First-principles data

baddeleyite (ZrO2), F_O–F_i pair, charge -1, spin 1/2, on the O site with 3 Zr at a mean 2.09 Å, about C1 symmetry, nucleus: Zr with 6 O at 2.13 to 2.30 Å and 2 F at 2.31 to 2.52 Å, with the most spin | DD-PBE0 on HSE06 geometries (remark: hardly checked against measurements for such a metal; much of the isotropic part may be the PAW potential's error; the isotropic part is numerically unsure by about 3 MHz; the orbital term is left out, and may be large; the isotropic part lacks core polarization) | a_iso(⁹¹Zr) 107 MHz
ordered Hf0.5Zr0.5O2 (Pc), W_Hf–H_i pair, polar orthorhombic phase, Hf and Zr in alternate (001) planes, charge +1, spin 1, about C1 symmetry, nucleus: Zr with 7 O at 2.03 to 2.27 Å, 3.37 Å from the atom with the most spin | HSE06 (remark: hardly checked against measurements for such a metal; the isotropic part is numerically unsure by about 3 MHz; the isotropic part lacks core polarization) | a_iso(⁹¹Zr) -7.60 MHz